Calculated properties

We ran DFT-HSE06 on Nb_Si in diamond cubic elemental silicon (charge 0, spin 1/2, about D2d symmetry, nucleus: Si with 3 Si at 2.34 to 2.35 Å and 1 Nb at 2.51 Å, 2.51 Å from the atom with the most spin, mean of 4 alike) and found that its N↑ − N↓ in the atom's Voronoi cell is 0.013 electrons, its atomic s spin population ρs (PAW sphere) is -0.004 electrons, its p-projected spin magnetization within the atom's PAW sphere is -0.012 electrons and its integrated d spin density inside the atomic PAW sphere is 0.005 electrons.